DFT results

Within PBEsol, tetragonal Hf0.5Zr0.5O2 in P42/nmc with La at 6.25% and Gd at 6.25% of the cation sites and O vacancies at 3.12% of the O sites for charge neutrality (fully relaxed, single Hf14Zr14La2Gd2O62 SQS) (remark: the same calculation in r2SCAN+rVV10 missed its lab check) is found to have an energy difference from the polar Pca2_1 phase, E − E(Pca2_1) of -18.4 meV per formula unit.

Within HSE06 on r2SCAN+rVV10 geometries, La,W co-doped antipolar orthorhombic Pbca ZrO2 with 12.5% La and 6.25% W on the cation sites (fully relaxed, single Zr26La4W2O64 SQS) (remark: not checked against measurements) is found to have an energy difference from the polar Pca2_1 phase, E − E(Pca2_1) of 9.4 meV per formula unit.

(Ca, W) co-doped monoclinic ZrO2 (P21/c) with 6.25% Ca and 6.25% W on the cation sites (fully relaxed, single Zr28Ca2W2O64 SQS) was studied in HSE06 on r2SCAN+rVV10 geometries (remark: not checked against measurements), where its energy difference from the polar Pca2_1 phase, E − E(Pca2_1) equals -48.5 meV per formula unit.

Zn,W co-doped antipolar orthorhombic Pbca ZrO2 with 3.12% Zn and 3.12% W on the cation sites (fully relaxed, single Zr30ZnWO64 SQS) was studied in LDA (remark: not checked against measurements), where its energy difference from the polar Pca2_1 phase, E − E(Pca2_1) equals -13.2 meV per formula unit.

Tm-doped monoclinic ZrO2 (P21/c) with Tm on 6.25% of cation sites and charge-compensating vacancies on 1.56% of O sites (fully relaxed, single Zr30Tm2O63 SQS) was studied in HSE06 on r2SCAN+rVV10 geometries (remark: not checked against measurements), where its energy difference from the polar Pca2_1 phase, E − E(Pca2_1) equals -54.4 meV per formula unit.

Sr,Nb co-doped antipolar orthorhombic Pbca ZrO2 with 6.25% Sr and 12.5% Nb on the cation sites (fully relaxed, single Zr26Nb4Sr2O64 SQS) was studied in HSE06 on r2SCAN+rVV10 geometries (remark: not checked against measurements), where its energy difference from the polar Pca2_1 phase, E − E(Pca2_1) equals -0.4 meV per formula unit.

Within r²SCAN, monoclinic (P21/c) Hf0.5Zr0.5O2 with Zn on 3.12% of the cation sites and W on 3.12% of the cation sites (stress-free, one quasi-random Hf15Zr15ZnWO64 cell) (remark: not checked against measurements) is found to have an energy difference from the polar Pca2_1 phase, E − E(Pca2_1) of -50.8 meV per formula unit.

Within LDA, m-Hf0.5Zr0.5O2 (space group P21/c) with substitutional Y at 3.12% of cation sites and F at 1.56% of anion sites (fully relaxed, single Zr16Hf15YO63F SQS) (remark: not checked against measurements) is found to have an energy difference from the polar Pca2_1 phase, E − E(Pca2_1) of -40.8 meV per formula unit.

Sc,V co-doped antipolar orthorhombic Pbca ZrO2 with 6.25% Sc and 6.25% V on the cation sites (fully relaxed, single Zr28Sc2V2O64 SQS) was studied in r2SCAN+rVV10 (remark: not checked against measurements), where its energy difference from the polar Pca2_1 phase, E − E(Pca2_1) equals 3.6 meV per formula unit.

antipolar orthorhombic (Pbca) Hf0.5Zr0.5O2 with Al on 3.12% of the cation sites, Sc on 3.12% of the cation sites and compensating vacancies on 1.56% of the O sites (stress-free, one quasi-random Hf15Zr15AlScO63 cell) was studied in r2SCAN+rVV10 (remark: not checked against measurements), where its energy difference from the polar Pca2_1 phase, E − E(Pca2_1) equals -13.6 meV per formula unit.

Within LDA, antipolar orthorhombic (Pbca) Hf0.25Zr0.75O2 with Al on 6.25% of the cation sites and compensating vacancies on 1.56% of the O sites (stress-free, one quasi-random Zr23Hf7Al2O63 cell) (remark: not checked against measurements) is found to have an energy difference from the polar Pca2_1 phase, E − E(Pca2_1) of 2.7 meV per formula unit.

Within HSE06 on r2SCAN+rVV10 geometries, tetragonal (P42/nmc) HfO2 with Ca on 6.25% of the cation sites and Ta on 12.5% of the cation sites (stress-free, one quasi-random Hf26Ta4Ca2O64 cell) (remark: the same calculation in r2SCAN+rVV10 missed its lab check; the tetragonal cell is distorted, and is tetragonal only on average) is found to have an energy difference from the polar Pca2_1 phase, E − E(Pca2_1) of 33.6 meV per formula unit.

Within PBEsol, m-HfO2 (space group P21/c) with substitutional Al at 6.25% of cation sites and H at 3.12% of anion sites (fully relaxed, single Hf30Al2O62H2 SQS) (remark: not checked against measurements) is found to have an energy difference from the polar Pca2_1 phase, E − E(Pca2_1) of -48.6 meV per formula unit.

Ba,Ta co-doped antipolar orthorhombic Pbca Hf0.5Zr0.5O2 with 3.12% Ba and 6.25% Ta on the cation sites (fully relaxed, single Zr15Hf14Ta2BaO64 SQS) was studied in r²SCAN (remark: not checked against measurements), where its energy difference from the polar Pca2_1 phase, E − E(Pca2_1) equals -13.8 meV per formula unit.

Within r²SCAN, Mg-doped m-ZrO2 (space group P21/c), 3.12 cat.% Mg, with 1.56% compensating and 3.12% uncompensated vacancies on the O sites (fully relaxed, single Zr31MgO61 SQS) (remark: not checked against measurements) is found to have an energy difference from the polar Pca2_1 phase, E − E(Pca2_1) of -41.4 meV per formula unit.

Sc,Mo co-doped antipolar orthorhombic Pbca Hf0.5Zr0.5O2 with 12.5% Sc and 6.25% Mo on the cation sites (fully relaxed, single Hf13Zr13Sc4Mo2O64 SQS) was studied in r²SCAN (remark: not checked against measurements), where its energy difference from the polar Pca2_1 phase, E − E(Pca2_1) equals 0.5 meV per formula unit.

Within LDA, Hf0.5Zr0.5O2, tetragonal, S.G. P42/nmc, cation sites 12.5% Y and 6.25% Mo (fully relaxed, single Hf13Zr13Y4Mo2O64 SQS) (remark: the same calculation in r2SCAN+rVV10 missed its lab check; the tetragonal cell is distorted, and is tetragonal only on average) is found to have an energy difference from the polar Pca2_1 phase, E − E(Pca2_1) of -20.9 meV per formula unit.

Within LDA, tetragonal P42/nmc ZrO2 co-doped with Y on 6.25% of cation sites and Cl on 3.12% of anion sites (fully relaxed, single Zr30Y2O62Cl2 SQS) (remark: the same calculation in r2SCAN+rVV10 missed its lab check) is found to have an energy difference from the polar Pca2_1 phase, E − E(Pca2_1) of 20.8 meV per formula unit.

Within LDA, HfO2, tetragonal, S.G. P42/nmc, cation sites 3.12% La and 3.12% V (fully relaxed, single Hf30LaVO64 SQS) (remark: the same calculation in r2SCAN+rVV10 missed its lab check; the tetragonal cell is distorted, and is tetragonal only on average) is found to have an energy difference from the polar Pca2_1 phase, E − E(Pca2_1) of 22.7 meV per formula unit.

Within HSE06 on r2SCAN+rVV10 geometries, monoclinic (P21/c) Hf0.5Zr0.5O2 with La on 6.25% of the cation sites and W on 3.12% of the cation sites (stress-free, one quasi-random Zr15Hf14La2WO64 cell) (remark: not checked against measurements) is found to have an energy difference from the polar Pca2_1 phase, E − E(Pca2_1) of -43.0 meV per formula unit.

Within r²SCAN, tetragonal P42/nmc Hf0.5Zr0.5O2 with Eu substituting 12.5% of the cation sites and charge-compensating vacancies on 3.12% of the O sites (fully relaxed, single Hf14Zr14Eu4O62 SQS) (remark: the same calculation in r2SCAN+rVV10 missed its lab check; the tetragonal cell is distorted, and is tetragonal only on average; nearer to cubic than to tetragonal) is found to have an energy difference from the polar Pca2_1 phase, E − E(Pca2_1) of -19.2 meV per formula unit.

a Pbcn-phase Hf0.5Zr0.5O2 supercell with substitutional doping of 6.25 Al per 100 cations and 3.12 Cl per 100 anions (fully relaxed, single Hf15Zr15Al2O62Cl2 SQS) was studied in PBEsol (remark: not checked against measurements), where its energy difference from the polar Pca2_1 phase, E − E(Pca2_1) equals 39.4 meV per formula unit.

ZrO2:Y,H (antipolar Pbca, Y = 3.12% of cations, H = 1.56% of anions) (fully relaxed, single Zr31YO63H SQS) was studied in r2SCAN+rVV10 (remark: not checked against measurements), where its energy difference from the polar Pca2_1 phase, E − E(Pca2_1) equals -11.7 meV per formula unit.

Within r2SCAN+rVV10, tetragonal P42/nmc Hf0.5Zr0.5O2 with Tm substituting 12.5% of the cation sites and charge-compensating vacancies on 3.12% of the O sites (fully relaxed, single Hf14Zr14Tm4O62 SQS) (remark: this method missed its lab check) is found to have an energy difference from the polar Pca2_1 phase, E − E(Pca2_1) of -15.1 meV per formula unit.